Compound & Symmetry & Functional & Remark & Formation energy [eV atom⁻¹] \\
\hline
ordered Hf0.5Ti0.5Si2 & Amm2 & PBE & - & -0.56 \\
Pb3GeSe4 & P4/mmm & SevenNet-0 (machine-learned potential) & - & -0.45 \\
Hg2SeTe & P3m1 & SevenNet-0 (machine-learned potential) & - & -0.19 \\
Zr4Al2CO & P-31m & optB88-vdW & doubtful: it includes the strain energy of another functional's geometry & -1.22 \\